Simulation summary

H adsorbed on clean W(110), coverage 1.2 nm⁻², 0.85 nm² slab cell | r2SCAN+rVV10 (remark: from a provisional projection) | mean ICOHP per H–W bond, added H with 3 W neighbours: -1.66 eV | mean ICOBI per H–W bond, added H with 3 W neighbours: 0.22